| Formula | Space group | Functional | Result |
|---|---|---|---|
| RaFeN3 | Cmcm, orthorhombic | r²SCAN | mean atoms-in-molecules (AIM) charge on Ra 1.54 e; mean atoms-in-molecules (AIM) charge on Fe 1.26 e; mean atoms-in-molecules (AIM) charge on N -0.94 e |
| La4InBiN | Cmcm, orthorhombic | r2SCAN+rVV10 | mean atoms-in-molecules (AIM) charge on La 1.36 e; mean atoms-in-molecules (AIM) charge on In -1.91 e; mean atoms-in-molecules (AIM) charge on Bi -1.75 e; mean atoms-in-molecules (AIM) charge on N -1.78 e |
| Ca2Pd4Ga3Ge | P-4m2, tetragonal | r²SCAN | mean atoms-in-molecules (AIM) charge on Ca 1.45 e; mean atoms-in-molecules (AIM) charge on Pd -0.88 e; mean atoms-in-molecules (AIM) charge on Ga 0.23 e; mean atoms-in-molecules (AIM) charge on Ge -0.05 e |
| Hf2Ti4Au3C3 | C2/c, monoclinic | r²SCAN | mean atoms-in-molecules (AIM) charge on Hf 1.83 e; mean atoms-in-molecules (AIM) charge on Ti 1.58 e; mean atoms-in-molecules (AIM) charge on Au -1.23 e; mean atoms-in-molecules (AIM) charge on C -2.11 e |
| Ag5AuSe4 | C2/m, monoclinic | r²SCAN | mean atoms-in-molecules (AIM) charge on Ag 0.31 e; mean atoms-in-molecules (AIM) charge on Au 0.14 e; mean atoms-in-molecules (AIM) charge on Se -0.43 e |
| Tl2CeAg2Te4 | C2/m, monoclinic | r2SCAN+rVV10 | mean atoms-in-molecules (AIM) charge on Tl 0.50 e; mean atoms-in-molecules (AIM) charge on Ag 0.09 e; mean atoms-in-molecules (AIM) charge on Ce 1.67 e; mean atoms-in-molecules (AIM) charge on Te -0.71 e |
| Ba3Sb2 (tribarium diantimonide) | I-42d, tetragonal | r2SCAN+rVV10 | mean atoms-in-molecules (AIM) charge on Ba 1.25 e; mean atoms-in-molecules (AIM) charge on Sb -1.87 e |
| La5Ag4In | P4/mmm | r²SCAN | mean atoms-in-molecules (AIM) charge on La 1.29 e; mean atoms-in-molecules (AIM) charge on Ag -1.30 e; mean atoms-in-molecules (AIM) charge on In -1.24 e |
| Na3As (trisodium arsenide) | Fm-3m, cubic | r²SCAN | mean atoms-in-molecules (AIM) charge on Na 0.77 e; mean atoms-in-molecules (AIM) charge on As -2.32 e |
| Sc2Mn4Si3C3 | C2/c | r²SCAN | mean atoms-in-molecules (AIM) charge on Sc 1.62 e; mean atoms-in-molecules (AIM) charge on Mn 0.79 e; mean atoms-in-molecules (AIM) charge on Si -0.63 e; mean atoms-in-molecules (AIM) charge on C -1.50 e |
| Ba4MgRh2Cu | P-6m2 | r2SCAN+rVV10 | mean atoms-in-molecules (AIM) charge on Ba 0.78 e; mean atoms-in-molecules (AIM) charge on Mg 1.11 e; mean atoms-in-molecules (AIM) charge on Rh -1.88 e; mean atoms-in-molecules (AIM) charge on Cu -0.47 e |
| In(SeH)Se | Cc, monoclinic | r2SCAN+rVV10 | mean atoms-in-molecules (AIM) charge on In 1.10 e; mean atoms-in-molecules (AIM) charge on H -0.04 e; mean atoms-in-molecules (AIM) charge on Se -0.53 e |